Simulation summary

With PET-MAD-S 1.6 (machine-learned potential), we obtain for CuNb2Sb3 (P-4m2, no. 115) (-1.5% uniaxial strain along [001]) a lowest optical phonon frequency at Γ (imaginary shown as negative) of 89.15 cm⁻¹.